Calculations on the gas-phase reaction HfF4 → HfF3 + F with optB88-vdW//PBE0-D3(BJ) (remark: not checked against measurements) yield a reaction enthalpy at 298 K of 672.6 kJ/mol.
Calculations on the gas-phase reaction AsH2(SMe) → AsH + MeSH with r2SCAN-D4//PBE0-D3(BJ) (remark: not checked against measurements) yield a reaction enthalpy at 298 K of 173.3 kJ/mol.
Calculations on the gas-phase reaction Ru(acac)2(CO)2 → Ru(acac)(CO)2 + acac (acac: acetylacetonate) with ωB97M(2)//PBE0-D3(BJ) (remark: not checked against measurements) yield a reaction enthalpy at 298 K of 335.0 kJ/mol.
With CCSD(T)//ωB97X-D3(BJ), we obtain for the gas-phase ligand exchange ZrF4 + AlH(CH3)2 → ZrHF3 + Al(CH3)2F (remark: not checked against measurements) a reaction enthalpy at 298 K of 22.9 kJ/mol.
Calculations on the gas-phase reaction Al(C2H5)2(CH3O) → Al(C2H5)(CH3O)(CH2) + CH3 with optB88-vdW//PBE0-D3(BJ) (remark: not checked against measurements) yield a reaction enthalpy at 298 K of 332.7 kJ/mol.
With r2SCAN-D4//ωB97X-D3(BJ), we obtain for the exchange reaction MoF5(g) + SiH2Cl2(g) → MoClF4(g) + SiH2ClF(g) (remark: not checked against measurements) a reaction enthalpy at 298 K of -47.6 kJ/mol.
With r2SCAN-D4//PBE0-D3(BJ), we obtain for the gas-phase reaction Ti(iBu)Cl3 → TiHCl3 + Me2C=CH2 (remark: not checked against measurements) a reaction enthalpy at 298 K of 134.3 kJ/mol.
With PBE0-D3(BJ), we obtain for the gas-phase reaction PF3 + H2O → PF2(OH) + HF (remark: not checked against measurements) a reaction enthalpy at 298 K of 15.7 kJ/mol and a reaction entropy at 298 K and 1 bar of 0 J/(mol K).
With PW6B95-D3(BJ)//ωB97X-D3(BJ), we obtain for the exchange reaction SiH3N(CH3)2(g) + SiH2I2(g) → SiH3I(g) + SiH2IN(CH3)2(g) (remark: not checked against measurements) a reaction enthalpy at 298 K of -22.0 kJ/mol.
Calculations on the gas-phase reaction SiCl(CH3)3 + SiF(OH)(OSiH3)2 → Si(CH3)3(OSiF(OSiH3)2) + HCl (second reactant: a molecular model of a silanol beside a fluoride; surface modeled: silica) with r2SCAN-D4//ωB97X-D3(BJ) (remark: not checked against measurements) yield a reaction enthalpy at 298 K of -17.7 kJ/mol.
Calculations on the gas-phase formation of Ga(CH3O)F2 and HF from GaF3 and CH3OH by protonolysis with ωB97M-V//ωB97X-D3(BJ) yield a reaction enthalpy at 298 K of 18.8 kJ/mol, a Gibbs energy of reaction at 100 °C and 1 bar of 18.3 kJ/mol, a Gibbs energy of reaction at 200 °C and 1 bar of 18.7 kJ/mol, a Gibbs energy of reaction at 300 °C and 1 bar of 19.0 kJ/mol and a Gibbs energy of reaction at 400 °C and 1 bar of 19.3 kJ/mol.
With r2SCAN-D4//PBE0-D3(BJ), we obtain for the gas-phase reaction RhI3 → RhI2 + I (remark: not checked against measurements; a ground state's spin is unsure) a reaction enthalpy at 298 K of 176.5 kJ/mol.
With PBE0-D3(BJ), we obtain for the gas-phase reaction Nb(CH3O)5 → NbH(CH3O)4 + HCHO (remark: not checked against measurements) a reaction enthalpy at 298 K of 211.8 kJ/mol and a reaction entropy at 298 K and 1 bar of 157 J/(mol K).
Calculations on the gas-phase formation of Zr(OOH)Cl3 and HCl from ZrCl4 and H2O2 by protonolysis with PBE0-D3(BJ)//ωB97X-D3(BJ) (remark: the same calculation in ωB97M-V missed its lab check on transition metals' reaction enthalpies) yield a reaction enthalpy at 298 K of 5.9 kJ/mol.
Calculations on the gas-phase reaction CF2CCHCCF → CF2CCCCF + H with ωB97M(2)//PBE0-D3(BJ) yield a reaction enthalpy at 298 K of 347.4 kJ/mol.
With r2SCAN-D4//ωB97X-D3(BJ), we obtain for the reaction Si(CH3)4(g) + Si2H6(g) → CH3Si(CH3)2SiH3(g) + SiH3CH3(g) (remark: not checked against measurements) a reaction enthalpy at 298 K of 9.0 kJ/mol.